Relaxed structures from a DFT study of the etch step (*N)2(*NH)SiF + HF(g) + H2O(g) → (*N)(*NH)SiF2 + *NH + H2O(g) (HF breaking the Si-N back bond (to *N), with H2O as the proton's relay) on β-Si3N4(0001) with 6.0 NH2 and 6.0 NH per nm²

They can include metastable forms and reference structures, such as a clean host or a free molecule. Learned potentials proposed many of the starting structures, and made any amorphous part.

A slab (F2H46N68OSi45), relaxed in r2SCAN+rVV10 with the first 60 atoms held:
162
Lattice="13.1581 0 0 -6.5791 11.3953 0 0 0 25" pbc="T T F"
H 10.907 0.976 6
H 6.859 1.361 6
H 1.971 1.461 6
H 4.328 4.775 6
H 0.28 5.159 6
H 8.55 5.26 6
H -2.251 8.573 6
H 6.859 8.958 6
H 1.971 9.058 6
H 4.546 1.866 6.36
H -0.657 2.727 6.36
H 9.269 3.005 6.359
H -2.033 5.664 6.36
H 5.922 6.525 6.36
H 2.689 6.803 6.359
H 4.546 9.463 6.36
H -0.657 10.323 6.36
H -3.89 10.602 6.359
N 8.772 0 7.197
Si 10.487 0.212 7.197
Si 7.731 1.379 7.197
Si 1.52 2.207 7.197
N -0.203 2.392 7.197
N 4.609 2.426 7.197
N 8.752 2.779 7.197
N 2.193 3.798 7.197
Si 3.908 4.011 7.197
Si 1.152 5.177 7.197
Si 8.099 6.006 7.197
N -1.97 6.225 7.197
N 6.376 6.191 7.197
N 2.173 6.577 7.197
N -4.386 7.597 7.197
Si -2.672 7.809 7.197
Si 7.731 8.975 7.197
Si 1.52 9.804 7.197
N -0.203 9.989 7.197
N 4.609 10.023 7.197
N -4.406 10.375 7.197
N 4.386 0 8.649
N 10.985 1.02 8.649
N 1.97 1.372 8.649
N 6.783 1.406 8.649
Si 5.059 1.591 8.649
Si -1.152 2.42 8.649
Si 9.251 3.586 8.649
N -2.193 3.799 8.649
N 4.406 4.818 8.649
N 0.203 5.205 8.649
N 8.549 5.171 8.649
Si -1.52 5.389 8.649
Si 5.427 6.218 8.649
Si 2.672 7.384 8.649
N 4.386 7.597 8.649
N -2.173 8.617 8.649
N 1.97 8.969 8.649
N 6.782 9.003 8.649
Si 5.059 9.188 8.649
Si -1.152 10.017 8.649
Si -3.908 11.183 8.649
N 8.774 0 10.129
Si 10.493 0.201 10.103
Si 7.74 1.39 10.102
Si 1.508 2.215 10.089
N -0.218 2.387 10.098
N 4.619 2.415 10.097
N 8.765 2.79 10.095
N 2.193 3.802 10.121
Si 3.915 4.002 10.107
Si 1.158 5.19 10.101
Si 8.087 6.005 10.103
N -1.96 6.21 10.096
N 6.36 6.192 10.1
N 2.178 6.592 10.094
N -4.386 7.599 10.123
Si -2.663 7.796 10.105
Si 7.74 8.984 10.09
Si 1.506 9.805 10.102
N -0.219 9.988 10.096
N 4.615 10.008 10.095
N -4.401 10.389 10.094
N 1.97 1.385 11.535
N 8.553 5.18 11.547
N 6.788 9.015 11.549
Si -3.903 11.204 11.548
N 4.391 0.001 11.648
N 11 0.99 11.563
N 6.799 1.411 11.556
Si 5.081 1.588 11.557
Si -1.158 2.4 11.565
Si 9.252 3.603 11.556
N 4.402 4.801 11.564
N 0.216 5.212 11.554
Si -1.503 5.385 11.561
Si 5.418 6.2 11.568
Si 2.661 7.398 11.557
N 4.381 7.591 11.65
N -2.171 8.6 11.558
N 1.954 8.976 11.557
Si 5.062 9.175 11.551
Si -1.164 10 11.559
N -2.184 3.792 11.657
N 4.57 2.459 12.937
N 8.75 2.724 12.93
N 6.435 6.197 12.93
N -2.001 6.256 12.942
N 2.162 6.529 12.941
N -0.166 9.998 12.945
N -4.412 10.339 12.926
Si 10.472 0.224 13.027
Si 7.727 1.362 13.021
Si 1.547 2.231 12.968
N -0.144 2.393 12.954
Si 3.907 4.032 13.043
Si 1.14 5.162 13.02
Si 8.126 5.989 13.027
Si -2.67 7.826 13.034
Si 7.778 8.951 12.951
Si 1.527 9.799 13.023
N 4.561 10.029 12.958
N 2.194 3.799 13.16
N -4.384 7.592 13.151
N 2.191 11.387 13.179
H 9.477 2.727 13.643
H -0.47 3.093 13.623
H -2.421 5.628 13.63
H 2.92 6.481 13.622
H 4.045 9.401 13.582
H 4.342 1.838 13.705
H -3.713 10.368 13.666
H -0.53 10.633 13.652
H 6.034 6.548 13.8
H 5.988 9.759 14.22
F 2.024 1.396 14.255
N 10.92 1.112 14.433
N 6.739 1.308 14.44
N 0.147 5.059 14.425
N 8.727 5.194 14.426
N 2.114 8.976 14.421
N 4.274 4.894 14.473
N -2.299 8.706 14.464
N 6.78 9.14 14.453
H 11.893 1.333 14.578
H 6.182 2.125 14.646
H 8.361 4.278 14.634
H -0.522 5.792 14.606
H 1.817 8.025 14.58
H -1.332 8.867 14.701
H 5.164 5.247 14.792
H 6.411 8.206 14.928
H 3.647 4.748 15.248
H 8.723 5.789 15.25
H 7.366 9.585 15.157
H 10.469 0.824 15.29
H 7.237 1.009 15.267
H 0.619 4.762 15.267
H -2.843 8.403 15.266
H 2.113 9.515 15.276
F 6.131 7.026 15.588
H 7.549 7.27 16.264
O 8.476 7.528 16.524
H 8.502 7.437 17.479

A slab (F2H46N68OSi45), relaxed in r2SCAN+rVV10 with the first 60 atoms held:
162
Lattice="13.1581 0 0 -6.5791 11.3953 0 0 0 25" pbc="T T F"
H 10.907 0.976 6
H 6.859 1.361 6
H 1.971 1.461 6
H 4.328 4.775 6
H 0.28 5.159 6
H 8.55 5.26 6
H -2.251 8.573 6
H 6.859 8.958 6
H 1.971 9.058 6
H 4.546 1.866 6.36
H -0.657 2.727 6.36
H 9.269 3.005 6.359
H -2.033 5.664 6.36
H 5.922 6.525 6.36
H 2.689 6.803 6.359
H 4.546 9.463 6.36
H -0.657 10.323 6.36
H -3.89 10.602 6.359
N 8.772 0 7.197
Si 10.487 0.212 7.197
Si 7.731 1.379 7.197
Si 1.52 2.207 7.197
N -0.203 2.392 7.197
N 4.609 2.426 7.197
N 8.752 2.779 7.197
N 2.193 3.798 7.197
Si 3.908 4.011 7.197
Si 1.152 5.177 7.197
Si 8.099 6.006 7.197
N -1.97 6.225 7.197
N 6.376 6.191 7.197
N 2.173 6.577 7.197
N -4.386 7.597 7.197
Si -2.672 7.809 7.197
Si 7.731 8.975 7.197
Si 1.52 9.804 7.197
N -0.203 9.989 7.197
N 4.609 10.023 7.197
N -4.406 10.375 7.197
N 4.386 0 8.649
N 10.985 1.02 8.649
N 1.97 1.372 8.649
N 6.783 1.406 8.649
Si 5.059 1.591 8.649
Si -1.152 2.42 8.649
Si 9.251 3.586 8.649
N -2.193 3.799 8.649
N 4.406 4.818 8.649
N 0.203 5.205 8.649
N 8.549 5.171 8.649
Si -1.52 5.389 8.649
Si 5.427 6.218 8.649
Si 2.672 7.384 8.649
N 4.386 7.597 8.649
N -2.173 8.617 8.649
N 1.97 8.969 8.649
N 6.782 9.003 8.649
Si 5.059 9.188 8.649
Si -1.152 10.017 8.649
Si -3.908 11.183 8.649
N 8.775 -0.001 10.126
Si 10.491 0.198 10.09
Si 7.737 1.39 10.103
Si 1.51 2.215 10.089
N -0.218 2.393 10.098
N 4.612 2.413 10.095
N 8.765 2.79 10.101
N 2.191 3.803 10.121
Si 3.913 4 10.101
Si 1.158 5.193 10.101
Si 8.087 6.005 10.107
N -1.961 6.212 10.093
N 6.359 6.184 10.096
N 2.179 6.594 10.097
N -4.387 7.596 10.122
Si -2.667 7.798 10.102
Si 7.737 8.983 10.101
Si 1.503 9.804 10.104
N -0.221 9.989 10.097
N 4.618 10.01 10.096
N -4.405 10.39 10.095
N 1.959 1.387 11.54
N 6.788 1.4 11.547
N 10.997 1.006 11.552
Si 5.071 1.58 11.553
Si -1.159 2.419 11.557
Si 9.245 3.605 11.567
N 4.4 4.801 11.556
N 0.216 5.215 11.555
N 8.542 5.181 11.561
Si -1.505 5.396 11.558
Si 5.418 6.198 11.56
Si 2.665 7.403 11.56
N -2.177 8.604 11.552
N 1.952 8.976 11.559
N 6.792 9.003 11.551
Si 5.079 9.171 11.552
Si -1.17 10.004 11.559
Si -3.922 11.194 11.56
N -2.187 3.802 11.659
N 4.385 7.59 11.651
N -2.203 11.393 11.652
Si 10.431 0.188 12.949
N 4.555 2.455 12.928
N 8.731 2.722 12.926
N 6.421 6.19 12.941
N -2.007 6.267 12.937
N 2.161 6.543 12.949
N -0.168 10 12.942
N 4.558 10.039 12.937
N -4.46 10.346 12.934
Si 7.701 1.369 13.024
Si 1.543 2.236 12.969
N -0.162 2.407 12.972
Si 3.897 4.028 13.024
Si 1.14 5.179 13.021
Si 8.119 6 13.038
Si -2.688 7.837 13.024
Si 7.716 8.957 13.023
Si 1.522 9.795 13.03
N 8.757 0 13.152
N 2.186 3.807 13.162
N 8.768 7.6 13.168
H -0.44 3.178 13.59
H -2.424 5.632 13.618
H 2.905 6.515 13.645
H 6.074 6.849 13.638
H 4.113 9.404 13.603
H -0.521 10.651 13.643
H 4.366 1.838 13.709
H -3.826 10.457 13.72
H 9.223 2.911 13.799
H 12.028 1.299 14.269
F 2.007 1.409 14.263
N 6.721 1.272 14.436
N 4.322 4.91 14.441
N 0.136 5.062 14.417
N -2.255 8.721 14.438
N 6.713 8.848 14.425
N 11.074 0.963 14.459
N 8.692 5.244 14.464
N 2.115 9.035 14.457
H 5.301 5.1 14.604
H -0.541 5.79 14.588
H -1.279 8.896 14.624
H 6.06 9.596 14.597
H 6.203 2.103 14.683
H 1.798 8.105 14.685
H 8.536 4.304 14.796
H 10.458 1.776 14.913
H 11.089 0.253 15.189
H 7.248 0.941 15.239
H 8.928 5.858 15.227
H 3.858 4.603 15.284
H 0.601 4.771 15.266
H -2.754 8.468 15.278
H 7.2 8.584 15.27
H 2.118 9.65 15.264
F 9.585 2.589 15.591
H 9.121 1.224 16.271
O 8.919 0.281 16.521
H 8.817 0.291 17.475

A slab (FH43N68Si45), relaxed in r2SCAN+rVV10 with the first 60 atoms held:
157
Lattice="13.1581 0 0 -6.5791 11.3953 0 0 0 25" pbc="T T F"
H 10.907 0.976 6
H 6.859 1.361 6
H 1.971 1.461 6
H 4.328 4.775 6
H 0.28 5.159 6
H 8.55 5.26 6
H -2.251 8.573 6
H 6.859 8.958 6
H 1.971 9.058 6
H 4.546 1.866 6.36
H -0.657 2.727 6.36
H 9.269 3.005 6.359
H -2.033 5.664 6.36
H 5.922 6.525 6.36
H 2.689 6.803 6.359
H 4.546 9.463 6.36
H -0.657 10.323 6.36
H -3.89 10.602 6.359
N 8.772 0 7.197
Si 10.487 0.212 7.197
Si 7.731 1.379 7.197
Si 1.52 2.207 7.197
N -0.203 2.392 7.197
N 4.609 2.426 7.197
N 8.752 2.779 7.197
N 2.193 3.798 7.197
Si 3.908 4.011 7.197
Si 1.152 5.177 7.197
Si 8.099 6.006 7.197
N -1.97 6.225 7.197
N 6.376 6.191 7.197
N 2.173 6.577 7.197
N -4.386 7.597 7.197
Si -2.672 7.809 7.197
Si 7.731 8.975 7.197
Si 1.52 9.804 7.197
N -0.203 9.989 7.197
N 4.609 10.023 7.197
N -4.406 10.375 7.197
N 4.386 0 8.649
N 10.985 1.02 8.649
N 1.97 1.372 8.649
N 6.783 1.406 8.649
Si 5.059 1.591 8.649
Si -1.152 2.42 8.649
Si 9.251 3.586 8.649
N -2.193 3.799 8.649
N 4.406 4.818 8.649
N 0.203 5.205 8.649
N 8.549 5.171 8.649
Si -1.52 5.389 8.649
Si 5.427 6.218 8.649
Si 2.672 7.384 8.649
N 4.386 7.597 8.649
N -2.173 8.617 8.649
N 1.97 8.969 8.649
N 6.782 9.003 8.649
Si 5.059 9.188 8.649
Si -1.152 10.017 8.649
Si -3.908 11.183 8.649
N 8.773 0.001 10.131
Si 10.494 0.2 10.103
Si 7.739 1.391 10.102
Si 1.508 2.215 10.089
N -0.218 2.391 10.098
N 4.617 2.414 10.096
N 8.762 2.793 10.096
N 2.193 3.804 10.124
Si 3.914 4.001 10.101
Si 1.158 5.193 10.101
Si 8.085 6.005 10.102
N -1.962 6.211 10.095
N 6.36 6.186 10.095
N 2.18 6.593 10.096
N -4.386 7.595 10.127
Si -2.666 7.797 10.103
Si 7.737 8.983 10.102
Si 1.505 9.805 10.102
N -0.22 9.99 10.096
N 4.617 10.01 10.095
N -4.402 10.389 10.095
N 1.971 1.389 11.536
N 10.991 1.001 11.559
N 6.794 1.418 11.556
Si 5.074 1.584 11.554
Si -1.161 2.403 11.563
Si 9.249 3.602 11.559
N 4.409 4.799 11.558
N 0.215 5.217 11.555
N 8.535 5.176 11.557
Si -1.505 5.389 11.559
Si 5.417 6.206 11.558
Si 2.667 7.403 11.557
N 4.385 7.595 11.649
N -2.173 8.603 11.555
N 1.952 8.975 11.556
N 6.793 9.004 11.552
Si 5.077 9.182 11.556
Si -1.167 10.004 11.557
Si -3.916 11.196 11.556
N 4.383 0 11.652
N -2.187 3.796 11.659
N 4.558 2.454 12.936
N 8.752 2.725 12.938
N 6.421 6.212 12.942
N -2.016 6.261 12.936
N 2.169 6.529 12.94
N -0.158 10.012 12.937
N 4.563 10.048 12.936
N -4.444 10.344 12.93
Si 10.476 0.223 13.023
Si 7.724 1.362 13.018
Si 1.541 2.231 12.967
N -0.148 2.399 12.953
Si 3.897 4.029 13.023
Si 1.14 5.169 13.019
Si 8.119 6.012 13.02
Si -2.686 7.836 13.024
Si 7.717 8.968 13.022
Si 1.536 9.804 13.021
N 8.77 -0.001 13.184
N 2.191 3.803 13.168
N -4.39 7.604 13.179
H 9.507 2.681 13.623
H -0.478 3.091 13.626
H -2.426 5.63 13.624
H 2.92 6.492 13.628
H 6.086 6.895 13.621
H 4.169 9.414 13.629
H -0.517 10.658 13.636
H 4.29 1.825 13.684
H -3.814 10.459 13.717
F 2.027 1.408 14.258
N 10.913 1.126 14.43
N 6.729 1.309 14.435
N 4.328 4.918 14.436
N 0.142 5.077 14.424
N 8.685 5.183 14.427
N -2.238 8.718 14.438
N 6.717 8.882 14.431
N 2.094 8.976 14.431
H 11.894 1.311 14.58
H 6.145 2.112 14.617
H 8.377 4.232 14.568
H 5.303 5.141 14.576
H -0.524 5.818 14.585
H 1.774 8.03 14.579
H -1.256 8.882 14.602
H 6.089 9.657 14.585
H 10.468 0.81 15.28
H 7.232 1.04 15.27
H 3.886 4.603 15.288
H 0.621 4.807 15.272
H 8.635 5.721 15.28
H -2.711 8.429 15.283
H 7.232 8.666 15.274
H 2.054 9.519 15.282

A slab (F2H46N68OSi45), relaxed in r2SCAN+rVV10 with the first 60 atoms held:
162
Lattice="13.1581 0 0 -6.5791 11.3953 0 0 0 25" pbc="T T F"
H 10.907 0.976 6
H 6.859 1.361 6
H 1.971 1.461 6
H 4.328 4.775 6
H 0.28 5.159 6
H 8.55 5.26 6
H -2.251 8.573 6
H 6.859 8.958 6
H 1.971 9.058 6
H 4.546 1.866 6.36
H -0.657 2.727 6.36
H 9.269 3.005 6.359
H -2.033 5.664 6.36
H 5.922 6.525 6.36
H 2.689 6.803 6.359
H 4.546 9.463 6.36
H -0.657 10.323 6.36
H -3.89 10.602 6.359
N 8.772 0 7.197
Si 10.487 0.212 7.197
Si 7.731 1.379 7.197
Si 1.52 2.207 7.197
N -0.203 2.392 7.197
N 4.609 2.426 7.197
N 8.752 2.779 7.197
N 2.193 3.798 7.197
Si 3.908 4.011 7.197
Si 1.152 5.177 7.197
Si 8.099 6.006 7.197
N -1.97 6.225 7.197
N 6.376 6.191 7.197
N 2.173 6.577 7.197
N -4.386 7.597 7.197
Si -2.672 7.809 7.197
Si 7.731 8.975 7.197
Si 1.52 9.804 7.197
N -0.203 9.989 7.197
N 4.609 10.023 7.197
N -4.406 10.375 7.197
N 4.386 0 8.649
N 10.985 1.02 8.649
N 1.97 1.372 8.649
N 6.783 1.406 8.649
Si 5.059 1.591 8.649
Si -1.152 2.42 8.649
Si 9.251 3.586 8.649
N -2.193 3.799 8.649
N 4.406 4.818 8.649
N 0.203 5.205 8.649
N 8.549 5.171 8.649
Si -1.52 5.389 8.649
Si 5.427 6.218 8.649
Si 2.672 7.384 8.649
N 4.386 7.597 8.649
N -2.173 8.617 8.649
N 1.97 8.969 8.649
N 6.782 9.003 8.649
Si 5.059 9.188 8.649
Si -1.152 10.017 8.649
Si -3.908 11.183 8.649
N 8.772 0 10.131
Si 10.49 0.196 10.088
Si 7.736 1.392 10.105
Si 1.511 2.214 10.089
N -0.216 2.39 10.096
N 4.616 2.411 10.098
N 8.763 2.79 10.098
N 2.193 3.802 10.12
Si 3.914 3.998 10.101
Si 1.159 5.192 10.102
Si 8.088 6.005 10.108
N -1.959 6.213 10.096
N 6.359 6.186 10.094
N 2.177 6.595 10.096
N -4.385 7.597 10.118
Si -2.667 7.798 10.104
Si 7.739 8.982 10.101
Si 1.5 9.804 10.104
N -0.223 9.989 10.1
N 4.617 10.01 10.096
N -4.403 10.39 10.096
N 10.996 1.004 11.544
N 1.959 1.387 11.541
N 6.794 1.406 11.56
Si 5.074 1.578 11.557
Si -1.16 2.417 11.554
Si 9.246 3.61 11.559
N -2.185 3.8 11.64
N 4.401 4.798 11.556
N 0.22 5.212 11.557
N 8.538 5.183 11.562
Si -1.501 5.387 11.555
Si 5.413 6.202 11.554
Si 2.665 7.406 11.556
N 4.382 7.596 11.644
N -2.172 8.594 11.561
N 1.95 8.98 11.561
N 6.795 9.003 11.55
Si 5.084 9.174 11.552
Si -1.172 10 11.565
Si -3.924 11.193 11.562
N -2.203 11.392 11.657
Si 10.441 0.195 12.946
N 4.552 2.451 12.935
N 8.774 2.709 12.921
N 6.404 6.203 12.935
N -2.006 6.253 12.938
N 2.168 6.538 12.941
N -0.165 10.014 12.947
N 4.568 10.047 12.939
N -4.461 10.343 12.937
Si 7.72 1.381 13.031
Si 1.53 2.236 12.968
N -0.168 2.396 12.965
Si 3.894 4.028 13.024
Si 1.143 5.178 13.026
Si 8.097 6.004 13.047
Si -2.689 7.823 13.031
Si 7.719 8.948 13.024
Si 1.524 9.8 13.029
N 8.773 7.59 13.148
N 8.767 0.002 13.181
N 2.184 3.802 13.162
H -0.501 3.097 13.632
H 2.917 6.499 13.631
H 6.061 6.869 13.627
H 4.143 9.412 13.615
H -0.515 10.663 13.65
H 4.289 1.825 13.688
H -2.193 5.614 13.704
H -3.832 10.455 13.726
H 9.287 2.984 13.763
F 1.998 1.409 14.263
H 12.108 0.938 14.441
N 4.312 4.917 14.438
N 0.176 5.093 14.442
N -2.254 8.696 14.449
N 6.727 8.827 14.428
N 2.104 8.997 14.444
N 11.089 0.973 14.459
N 6.759 1.331 14.46
N 8.359 5.205 14.54
H 6.128 2.108 14.594
H 7.815 4.355 14.622
H 5.28 5.151 14.603
H 1.799 8.048 14.604
H -1.281 8.884 14.631
H 10.826 2.029 14.684
H -0.437 5.85 14.697
H 6.1 9.577 14.664
H 9.284 4.969 14.882
F 10.425 3.265 15.161
H 7.185 8.442 15.242
H 10.729 0.469 15.271
H 7.338 1.213 15.289
H 3.848 4.62 15.285
H 0.595 4.662 15.252
H -2.751 8.428 15.286
H 2.026 9.555 15.285
H 9.546 2.313 16.168
O 9.107 1.521 16.571
H 9 1.734 17.5

A slab (FH43N68Si45), relaxed in r2SCAN+rVV10 with the first 60 atoms held:
157
Lattice="13.1581 0 0 -6.5791 11.3953 0 0 0 25" pbc="T T F"
H 10.907 0.976 6
H 6.859 1.361 6
H 1.971 1.461 6
H 4.328 4.775 6
H 0.28 5.159 6
H 8.55 5.26 6
H -2.251 8.573 6
H 6.859 8.958 6
H 1.971 9.058 6
H 4.546 1.866 6.36
H -0.657 2.727 6.36
H 9.269 3.005 6.359
H -2.033 5.664 6.36
H 5.922 6.525 6.36
H 2.689 6.803 6.359
H 4.546 9.463 6.36
H -0.657 10.323 6.36
H -3.89 10.602 6.359
N 8.772 0 7.197
Si 10.487 0.212 7.197
Si 7.731 1.379 7.197
Si 1.52 2.207 7.197
N -0.203 2.392 7.197
N 4.609 2.426 7.197
N 8.752 2.779 7.197
N 2.193 3.798 7.197
Si 3.908 4.011 7.197
Si 1.152 5.177 7.197
Si 8.099 6.006 7.197
N -1.97 6.225 7.197
N 6.376 6.191 7.197
N 2.173 6.577 7.197
N -4.386 7.597 7.197
Si -2.672 7.809 7.197
Si 7.731 8.975 7.197
Si 1.52 9.804 7.197
N -0.203 9.989 7.197
N 4.609 10.023 7.197
N -4.406 10.375 7.197
N 4.386 0 8.649
N 10.985 1.02 8.649
N 1.97 1.372 8.649
N 6.783 1.406 8.649
Si 5.059 1.591 8.649
Si -1.152 2.42 8.649
Si 9.251 3.586 8.649
N -2.193 3.799 8.649
N 4.406 4.818 8.649
N 0.203 5.205 8.649
N 8.549 5.171 8.649
Si -1.52 5.389 8.649
Si 5.427 6.218 8.649
Si 2.672 7.384 8.649
N 4.386 7.597 8.649
N -2.173 8.617 8.649
N 1.97 8.969 8.649
N 6.782 9.003 8.649
Si 5.059 9.188 8.649
Si -1.152 10.017 8.649
Si -3.908 11.183 8.649
N 8.772 0.001 10.131
Si 10.494 0.2 10.103
Si 7.739 1.391 10.102
Si 1.508 2.215 10.089
N -0.218 2.391 10.098
N 4.617 2.414 10.096
N 8.762 2.793 10.096
N 2.193 3.804 10.124
Si 3.914 4.001 10.101
Si 1.158 5.193 10.101
Si 8.086 6.005 10.102
N -1.961 6.211 10.095
N 6.36 6.186 10.095
N 2.18 6.593 10.096
N -4.386 7.595 10.127
Si -2.666 7.797 10.103
Si 7.737 8.983 10.102
Si 1.505 9.805 10.102
N -0.22 9.99 10.096
N 4.617 10.01 10.095
N -4.401 10.389 10.095
N 1.971 1.389 11.536
N 10.99 1.001 11.559
N 6.794 1.419 11.557
Si 5.074 1.583 11.554
Si -1.161 2.403 11.562
Si 9.25 3.602 11.559
N 4.409 4.799 11.558
N 0.215 5.217 11.555
N 8.535 5.175 11.557
Si -1.505 5.389 11.559
Si 5.417 6.206 11.558
Si 2.667 7.403 11.557
N 4.385 7.595 11.649
N -2.174 8.603 11.555
N 1.952 8.975 11.556
N 6.793 9.003 11.552
Si 5.077 9.182 11.556
Si -1.167 10.004 11.558
Si -3.916 11.196 11.556
N 4.383 0 11.652
N -2.187 3.796 11.658
N 4.557 2.454 12.935
N 8.753 2.726 12.939
N 6.421 6.212 12.941
N -2.016 6.261 12.936
N 2.169 6.529 12.94
N -0.158 10.012 12.937
N 4.564 10.049 12.936
N -4.444 10.345 12.93
Si 10.476 0.223 13.022
Si 7.725 1.363 13.018
Si 1.541 2.231 12.967
N -0.148 2.399 12.953
Si 3.897 4.029 13.022
Si 1.14 5.169 13.019
Si 8.119 6.012 13.02
Si -2.687 7.836 13.024
Si 7.717 8.968 13.022
Si 1.536 9.805 13.021
N 8.77 -0.001 13.184
N 2.191 3.803 13.168
N -4.391 7.604 13.179
H 9.508 2.68 13.622
H -0.479 3.09 13.627
H -2.42 5.63 13.626
H 2.92 6.492 13.628
H 6.084 6.894 13.62
H 4.171 9.415 13.63
H -0.517 10.659 13.636
H 4.287 1.825 13.683
H -3.815 10.459 13.718
F 2.028 1.408 14.258
N 10.913 1.125 14.43
N 6.729 1.309 14.435
N 4.328 4.918 14.436
N 0.143 5.077 14.425
N 8.683 5.182 14.428
N -2.24 8.718 14.438
N 6.718 8.882 14.432
N 2.094 8.977 14.431
H 11.895 1.306 14.582
H 6.141 2.11 14.615
H 8.373 4.232 14.568
H 5.303 5.138 14.577
H -0.521 5.819 14.588
H 1.775 8.03 14.579
H -1.258 8.883 14.604
H 6.093 9.659 14.591
H 10.464 0.813 15.28
H 7.232 1.042 15.271
H 3.885 4.602 15.287
H 0.623 4.807 15.271
H 8.625 5.721 15.28
H -2.715 8.43 15.282
H 7.232 8.659 15.274
H 2.053 9.519 15.283

A slab (F2H46N68OSi45), relaxed in r2SCAN+rVV10 with the first 60 atoms held:
162
Lattice="13.1581 0 0 -6.5791 11.3953 0 0 0 25" pbc="T T F"
H 10.907 0.976 6
H 6.859 1.361 6
H 1.971 1.461 6
H 4.328 4.775 6
H 0.28 5.159 6
H 8.55 5.26 6
H -2.251 8.573 6
H 6.859 8.958 6
H 1.971 9.058 6
H 4.546 1.866 6.36
H -0.657 2.727 6.36
H 9.269 3.005 6.359
H -2.033 5.664 6.36
H 5.922 6.525 6.36
H 2.689 6.803 6.359
H 4.546 9.463 6.36
H -0.657 10.323 6.36
H -3.89 10.602 6.359
N 8.772 0 7.197
Si 10.487 0.212 7.197
Si 7.731 1.379 7.197
Si 1.52 2.207 7.197
N -0.203 2.392 7.197
N 4.609 2.426 7.197
N 8.752 2.779 7.197
N 2.193 3.798 7.197
Si 3.908 4.011 7.197
Si 1.152 5.177 7.197
Si 8.099 6.006 7.197
N -1.97 6.225 7.197
N 6.376 6.191 7.197
N 2.173 6.577 7.197
N -4.386 7.597 7.197
Si -2.672 7.809 7.197
Si 7.731 8.975 7.197
Si 1.52 9.804 7.197
N -0.203 9.989 7.197
N 4.609 10.023 7.197
N -4.406 10.375 7.197
N 4.386 0 8.649
N 10.985 1.02 8.649
N 1.97 1.372 8.649
N 6.783 1.406 8.649
Si 5.059 1.591 8.649
Si -1.152 2.42 8.649
Si 9.251 3.586 8.649
N -2.193 3.799 8.649
N 4.406 4.818 8.649
N 0.203 5.205 8.649
N 8.549 5.171 8.649
Si -1.52 5.389 8.649
Si 5.427 6.218 8.649
Si 2.672 7.384 8.649
N 4.386 7.597 8.649
N -2.173 8.617 8.649
N 1.97 8.969 8.649
N 6.782 9.003 8.649
Si 5.059 9.188 8.649
Si -1.152 10.017 8.649
Si -3.908 11.183 8.649
N 8.772 0.002 10.128
Si 10.492 0.199 10.1
Si 7.736 1.389 10.103
Si 1.511 2.215 10.091
N -0.218 2.391 10.099
N 4.616 2.412 10.096
N 8.76 2.792 10.095
N 2.194 3.803 10.12
Si 3.917 4.001 10.107
Si 1.161 5.19 10.098
Si 8.084 6.007 10.101
N -1.962 6.211 10.094
N 6.359 6.182 10.096
N 2.178 6.593 10.094
N -4.386 7.595 10.127
Si -2.666 7.799 10.103
Si 7.739 8.985 10.102
Si 1.505 9.807 10.104
N -0.22 9.989 10.097
N 4.621 10.012 10.094
N -4.401 10.391 10.097
N 1.964 1.392 11.541
Si 2.675 7.411 11.547
Si 5.083 9.177 11.55
N 10.985 1.004 11.561
N 6.792 1.413 11.556
Si 5.07 1.585 11.557
Si -1.162 2.404 11.559
Si 9.248 3.602 11.552
N 4.405 4.794 11.566
N 0.217 5.209 11.553
N 8.54 5.177 11.556
Si -1.503 5.387 11.552
Si 5.413 6.196 11.56
N 4.392 7.594 11.64
N -2.174 8.601 11.557
N 1.96 8.982 11.556
N 6.799 9.004 11.554
Si -1.167 10.004 11.56
Si -3.918 11.199 11.561
N 4.382 -0.001 11.653
N -2.189 3.795 11.657
N 4.551 2.458 12.93
N 8.74 2.724 12.927
N 6.425 6.216 12.938
N -2.014 6.262 12.927
N 2.168 6.548 12.922
N -0.156 10.001 12.939
N 4.565 10.039 12.93
N -4.443 10.342 12.934
Si 10.469 0.207 13.008
Si 7.715 1.357 13.022
Si 1.54 2.237 12.976
N -0.154 2.396 12.954
Si 1.162 5.184 13.005
Si 8.119 6.015 13.012
Si -2.683 7.838 13.03
Si 7.719 8.965 13.027
Si 1.538 9.792 13.035
Si 3.898 4.034 13.057
N 2.179 3.809 13.165
N -4.385 7.6 13.186
N 2.189 11.394 13.182
H 9.452 2.745 13.648
H 6.095 6.907 13.613
H 4.149 9.404 13.611
H -0.522 10.632 13.648
H 4.338 1.845 13.708
H -0.586 2.929 13.702
H -2.33 5.632 13.657
H 2.837 6.611 13.683
H -3.829 10.476 13.73
F 2.008 1.405 14.261
N 6.732 1.316 14.44
H -0.361 6.171 14.409
N -2.227 8.7 14.447
N 6.717 8.867 14.429
N 10.972 1.03 14.473
N 4.357 4.804 14.497
N 8.621 5.152 14.453
N 0.293 5.396 14.512
N 2.119 9.011 14.452
H 11.978 1.006 14.606
H 6.146 2.111 14.65
H 8.123 4.276 14.569
H 5.264 5.224 14.601
H -1.248 8.876 14.617
H 6.059 9.618 14.577
H 1.881 8.072 14.739
H -0.262 4.634 14.898
H 10.921 2.818 15.047
H 10.279 4.241 15.035
H 3.68 5.12 15.179
H 10.533 0.595 15.278
H 7.201 0.987 15.273
O -2.066 3.756 15.277
H 8.464 5.725 15.276
H -2.704 8.424 15.293
H 7.219 8.659 15.282
H 2.201 9.608 15.262
H 1.329 5.858 15.429
F 2.117 6.267 15.952
